DFT results

Task: estimate the r²SCAN result for Ti3CrC4 (I4/mmm).
Answer: average volume per atom 9.8 Å³/atom

Task: estimate the r²SCAN+rVV10 result for Cu$_2$CoGeAs$_3$ (No. 2).
Answer: computed bandgap 0.00 eV

Task: estimate the r²SCAN result for a (1 0 0)-oriented Mo$_2$NaKO$_6$ surface (No. 123).
Answer: surface energy γ 0.97 J/m2

Task: estimate the r²SCAN result for Mn$_2$PN$_3$ (No. 36).
Answer: stabilisation energy of the lowest-energy order found (collinear or non-collinear) with respect to the candidate's own magnetic order 0.5 meV per magnetic atom, energy gain of noncollinear order at fixed geometry 0.0 meV per magnetic atom, angle between moments on the nearest non-collinearly aligned neighbours 150 deg, energy gain of noncollinear order over the lowest collinear state 0.5 meV per magnetic atom, noncoplanar stabilization energy relative to the most stable coplanar or collinear spin configuration 0.0 meV per magnetic atom and E$_{FM}$ − E$_{min}$ (minimum over collinear and non-collinear orders) 315 meV per magnetic atom

Task: estimate the r²SCAN result for MnCoSrN$_2$ (No. 63).
Answer: maximum local magnetic moment 2.65 μB, magnetization 0.00 T, absolute spin polarisation at the Fermi level 0.00 % and energetic preference for ferromagnetism over the lowest-lying alternative ordering -76 meV per magnetic atom

Task: estimate the HSE06 result for LiRuO3 (R-3).
Answer: computed bandgap 2.47 eV

Q: What does r²SCAN give for Cr$_7$Ge (No. 123)?
A: The D$_{calc}$ is 6.07 g cm⁻³, the ΔE vs. competing phases is 232 meV per atom, the energy of cohesion is 3.31 eV atom⁻¹ and the total density of states (TDOS) at E$_F$ is 0.30 per eV per atom.

Q: What does r²SCAN give for Co$_3$GdB$_2$ (No. 191)?
A: The E$_f$ is -0.37 eV atom⁻¹.

Task: estimate the r²SCAN result for V4CrRh (P63/mmc).
Answer: E$_f$ 0.06 eV atom⁻¹

Q: What does r²SCAN+rVV10 give for WTaCuO$_7$ (No. 2)?
A: The D$_{calc}$ is 8.16 g cm⁻³, the ΔE vs. competing phases is 61 meV per atom and the energy of cohesion is 6.22 eV atom⁻¹.

Q: What does r²SCAN give for Mo2CrAl3Ge3 (Fdd2)?
A: The D$_{calc}$ is 6.76 g cm⁻³, the ΔE vs. competing phases is 22 meV per atom, the energy of cohesion is 4.34 eV atom⁻¹ and the total density of states (TDOS) at E$_F$ is 0.24 per eV per atom.

Task: estimate the r²SCAN result for PbBr$_2$ (No. 225).
Answer: E$_f$ -1.03 eV atom⁻¹
In the lab, PbBr2 (PbCl2 type, Pnma) shows a formation enthalpy of -66.2 kcal/mol (298 K).

Task: estimate the HSE06 result for MoTaO$_4$ (No. 109).
Answer: mean AM spin splitting at the HSE06 level 0.102 eV

Q: What does r²SCAN give for a (1 0 0)-oriented β-TeO$_2$ surface?
A: The surface energy γ is 0.10 J/m2.

Q: What does r²SCAN give for NbPdAgO$_4$ (No. 53)?
A: The average volume per atom is 12.7 Å³/atom.

Task: estimate the r²SCANh result for olivine-type Ca$_2$SiS$_4$.
Answer: net magnetization 0.00 μB per atom